DFT results

| formula | symmetry | case | functional | remark | result |
|---|---|---|---|---|---|
| bare GaN(10-10) | - | recoil ejection of Ga from the surface, kick along the outward normal to the Ga atom, which has 3 Ga-N bonds to the surface and lies 0.26 Å below the highest atom, 0.99 nm² cell at 0 K | DFT-r2SCAN | on a coarse k-mesh that may miss the band edges | theoretical electronic band gap of the surface slab before the recoil impulse 1.92 eV |
| initially bare monoclinic HfO2(-111), then modified (added HF: 0.8 per nm²) | - | recoil ejection of HfF from the surface, kick along the outward normal to the group HfF as a whole with ligands that it shared with its neighbours, which has 6 Hf-O and 1 F-Hf bonds to the surface and whose Hf lies 1.71 Å below the highest atom, 1.31 nm² cell at 0 K | DFT-r2SCAN | on a coarse k-mesh that may miss the band edges | theoretical electronic band gap of the surface slab before the recoil impulse 4.59 eV |
| (110)-oriented Si slab terminated with one H per top atom and then given 4.8 F-for-H substitutions per nm² | - | recoil ejection of SiF from the surface, kick along the outward normal to the group SiF as a whole, which has 3 Si-Si bonds to the surface and whose Si lies 1.29 Å below the highest atom, 1.25 nm² cell at 0 K | DFT-r2SCAN | on a coarse k-mesh that may miss the band edges | theoretical electronic band gap of the surface slab before the recoil impulse 2.05 eV |
| cubic SrO(211) | Fm-3m | 15.8 Å slab, relaxed in the 1×1 cell, cut between atomic planes 1.05 Å apart, with Sr and O outermost on both sides | DFT-r2SCAN | may depend on the slab's thickness; on a k-mesh that may miss the band edges | theoretical energy gap of the slab with surface states taken into account 1.13 eV |